According to r2SCAN+rVV10, Co₂Te (Cmcm) has a shear modulus G of 29.2 GPa, a Young's modulus of 70.4 GPa, a Poisson ratio of 0.20, a mass density of 7.58 g/cm^3, a modulus of hydrostatic compression of 36.8 GPa and a universal elastic anisotropy index of 1.4.

At the r2SCAN meta-GGA level, gamma-CuTi-type AgZr shows a nearest-neighbour Ag–Ag distance of 2.88 Å and a shortest Zr–Ag bond length of 2.94 Å.